{"compound": "intermetallic YCuAg₃Zn₂", "space_group": "Fmm2, #42", "method": "GAM", "calculated band gap [eV]": 0.00}
{"compound": "yttrium nickel boride YNiB₂", "space_group": "Amm2, #38", "system": "under an applied pressure of 4 GPa", "method": "DFT-HSE06", "calculated band gap [eV]": 0.00}
{"compound": "ScHOSe", "space_group": "P2₁/m, #11", "system": "constrained to the YHOSe lattice", "method": "BLYP", "calculated band gap [eV]": 1.50}
{"compound": "ZnGePAs", "space_group": "R3m", "system": "at 4 GPa", "method": "OFR2", "calculated band gap [eV]": 0.00}
{"compound": "cobalt nickel boride CoNiB₂", "space_group": "Amm2, #38", "method": "WC", "calculated band gap [eV]": 0.00}
{"compound": "MgTlInSnS₄", "space_group": "I222, #23", "method": "AM05", "calculated band gap [eV]": 0.46}
{"compound": "ErFe2Si2", "space_group": "I4/mmm", "system": "+2% biaxial strain in the (001) plane", "method": "WC", "calculated band gap [eV]": 0.00}
{"compound": "BaAgAsSe₃", "space_group": "P2₁/m, #11", "method": "r2SCAN0", "calculated band gap [eV]": 1.42}
{"compound": "Ba₂CdSeO₆", "space_group": "Fm3̄m, #225", "method": "DFT-PBEsol", "calculated band gap [eV]": 0.00}
{"compound": "NbWSiC3", "space_group": "P3m1", "method": "BEEF-vdW", "calculated band gap [eV]": 0.00}
{"compound": "hafnium oxide HfO₂", "space_group": "P4₂/nmc, #137", "system": "[001], [110] shear strain component = +5.4%", "method": "M06-2X", "calculated band gap [eV]": 9.38, "experiment": "unstrained HfO2 (phase not stated): band gap 6.0 eV"}
{"compound": "W₂V₂CN₃", "space_group": "Cmmm, #65", "method": "DFT-PBEsol", "calculated band gap [eV]": 0.00}
{"compound": "PdRh3Co6", "space_group": "Amm2", "method": "DFT-PBEsol", "calculated band gap [eV]": 0.00}
{"compound": "lutetium copper oxide LuCuO₂", "space_group": "P6₃/mmc, #194", "method": "DFT-r2SCAN", "calculated band gap [eV]": 2.76}
{"compound": "magnesium copper telluride MgCu₂Te₂", "space_group": "R3̄m, #166", "method": "DFT-PBEsol", "calculated band gap [eV]": 0.68}
{"compound": "Hf4PdHg", "space_group": "P4/mmm", "method": "BLYP", "calculated band gap [eV]": 0.00}